Calculations on F₅HgNi (#71) with r2SCAN+U yield a site magnetic moment (max.) of 1.14 μ_B, a saturation magnetic polarisation J_s of 0.12 T, a magnitude of the spin polarisation P at the Fermi energy of 100 % and a min(E_non-FM) − E_FM of 5.4 meV per magnetic atom.